Computed values

crystal  space group  system  functional  calculated energy gap [eV]
LaH₂I  #166  -  HSEsol  2.90
WCu₄Al₃  #123  (110) slab, 7.8 Å film  HSEsol  0.00